CdHgZn2Se4 in P3m1, #156, at 2 GPa | r2SCAN meta-GGA | lowest optical phonon frequency at Γ (imaginary shown as negative) 16.53 cm-1
Nb2CuC in R-3m, #166, constrained to the Nb2AuC lattice | HSE06 hybrid DFT | lowest optical phonon frequency at Γ (imaginary shown as negative) 88.15 cm-1
Sb3AsS2Se4 in Cm | HSE06+D3(BJ) | calculated min. direct gap 0.420 eV
LuScTe in P4/nmm | MACE-MPA-0 (machine-learned potential) | cell volume per atom 24.2 Å3/atom
LaGaOSeS in P2_1/m, #11 | HSE12s+SOC | calculated band gap 2.77 eV
Co2PtNi in I4/mmm, #139, under biaxial strain of -1% in the (100) plane | DFT (PBEsol) | D(E) averaged from about 0.2 eV below to about 0.2 eV above EF 1.094 states/eV per atom | Fermi velocity averaged over the Fermi surface 3.052 10⁵ m/s | spin polarisation near the Fermi level -68.73 % | maximum site-projected spin moment 1.758 μ_B | total energy per atom referenced to zero strain 2.315 meV/atom | direction-averaged in-plane stress σip (positive for tension) -3.233 GPa
Cu4ZnAl in C2/m, #12, (100) plane strained biaxially by +1.5%, remaining dimensions unchanged | r2SCAN meta-GGA (remark: doubtful: it relaxed to a cell whose proportions differ from the given one's by over 8%; without LO-TO splitting) | ω_max(Γ) 289 cm-1
CsNaO in P4/nmm | TM (remark: doubtful: it relaxed to a cell whose proportions differ from the given one's by over 8%) | average electron effective mass 0.34 mₑ